First-principles data

r²SCAN predicts that the (102) surface of Zn2GeSiAs4 in I-4 has a surface energy γ of 0.8 J m-2.